Calculated properties

Task: estimate the r2SCAN result for TiCo5Si2 (P4/mmm).
Answer: density 7.41 g/cm³, energy above competing phases 24 meV/atom, cohesive energy 5.15 eV/atom and states at Fermi level 0.40 per eV per atom

Q: What does r2SCAN+U give for CsFe3F10 (P4/mmm)?
A: The net moment is 0.00 μB/atom.